Simulation summary

We ran DFT (PBEsol) on the (010) surface of SrHOBr in C2/m (10.6 Å film) and found that its ionization energy is 5.80 eV.
We ran hybrid DFT (HSE06) on a neutral V_Si center (site 4 of 7) in orthorhombic SnSi13 in Imm2 (28 atoms per supercell) and found that its computed occupied-unoccupied gap is 0.000 eV.
When the (11-20) trigonal Zr3NbAl2C2 surface in P3m1 (film 4.8 angstroms in thickness) is calculated with hybrid DFT (HSE06), the electron work function is 3.52 eV.
When the (100) tetragonal Sc2In3 surface in P4/m (film 17.7 angstroms in thickness) is calculated with r²SCAN+D3(BJ), the surface formation energy is 1.28 J/m^2.
We ran MACE-MPA-0 (machine-learned potential) on an Al_Ga center in trigonal AgZnGa in P3m1 (1-in-9 replacement) and found that its ΔE_sub is 0.00 eV.
When a neutral H_i center in orthorhombic Ba2MnS3 in Pnma (48 atoms per supercell) is calculated with DFT (r2SCAN) (remark: not the ground state), the largest host-atom relaxation distance is 0.158 Å.
We ran SCAN0 on a neutral N_i center in cubic NaBa4B3N6 in Im-3m (28 atoms per supercell) (remark: doubtful) and found that its computed widest band gap in the vicinity of the Fermi level is 3.179 eV.
We ran DFT (PBEsol) on the (110) tetragonal Ba3LaAg4 surface in P4/mmm (film 5.6 angstroms in thickness) and found that its computed band gap is 0.00 eV.
We ran DFT (r2SCAN) on a Pd_Ru center (site 7 of 9) in trigonal Ru9Ir7 in P3m1 (doped with 3.7% palladium) and found that its N(E) within ~0.4 eV of EF is 0.917 states/eV per atom.
When the (010) orthorhombic IrNi5 surface in Amm2 (film 5.1 angstroms in thickness) is calculated with PET-OMat-S (machine-learned potential), the surface formation energy is 2.41 J/m^2.
We ran DFT (PBEsol) on a neutral V_Cl center in a sheet of CaOCl (24 atoms per supercell) and found that its total magnetization of the cell is 1 Bohr magnetons and its largest single-site spin moment (m_max) is 0.464 Bohr magnetons.
We ran hybrid DFT (HSE06) on orthorhombic Sr2Sn2Bi in Cmmm and found that its N(E) within ~0.2 eV of EF is 0.263 states/eV per atom.